Calculated properties

With r²SCAN and r²SCAN+rVV10, we obtain for r-boron nitride (remark: signs depend on the cell's orientation) an electro-optical coefficient r22 of -4.09 pm/V, an electro-optical coefficient r33 of -2.28 pm/V, an electro-optical coefficient r51 of 0.27 pm/V and an electro-optical coefficient r13 of 0.16 pm/V.